First-principles data

| compound | space group | case | functional | remark | result |
|---|---|---|---|---|---|
| TeI | - | sheet, +0.75% biaxial strain in its plane | PET-MAD-S 1.6 (machine-learned potential) | - | energy relative to the unstrained cell 0.320 meV/atom; mean in-plane stress, positive in tension 0.129 N/m |
| FeTaSe4 | P-6m2 | spins alternating (10-10) planes | rVV10 | - | density 7.150 g/cm³; mean distance to the nearest neighbour 2.539 Å |
| CdI2-type titanium ditelluride | - | - | rev-vdW-DF2 | without LO-TO splitting | top optical phonon 267 cm-1 |
| Y3In2Al3N8 | Cm | - | HSE06@PBE | - | calculated smallest direct gap 2.514 eV |
| rhombohedral antimony | R-3m, No. 166 | under biaxial strain of +0.5% in the (0001) plane | DFT-PBEsol | doubtful: the k-mesh, or the interpolation on it, may be too coarse | density of states within about 0.2 eV of the Fermi level 0.069 states/eV per atom |
| CrAsS4 | - | sheet, +2.25% biaxial strain in its plane | HSEsol | not the ground state | electron affinity 5.31 eV |
| half-Heusler ScPtSb | F-43m, No. 216 | - | DFT-PBEsol | - | mean electron mass 1.14 m_e |
| Sn3SiO8 | C2, No. 5 | - | DFT-PBEsol | - | hole mass (harmonic mean over directions) 2.279 m_e |
| TiSiO4 (titanium orthosilicate) | F-43m, No. 216 | - | DFT-PBE | - | volume 20.9 Å³/atom |
| BaSrNbTiO6 | P4mm, No. 99 | under biaxial strain of +2.4% in the (001) plane | revPBE | - | density of states within about 0.2 eV of the Fermi level 0.215 states/eV per atom |
| In4Sb3As | P-43m, No. 215 | - | MACE-MPA-0 (machine-learned potential) | - | volume 34.5 Å³/atom |
| WMo3 | R-3m, No. 166 | +2.4% [1-100] uniaxial strain, lateral dimensions fixed | DFT-PBE | - | mean distance to the nearest neighbour 2.746 Å; shortest distance from W to its first shell of neighbours 2.746 Å; longest distance from W to its first shell of neighbours 2.802 Å |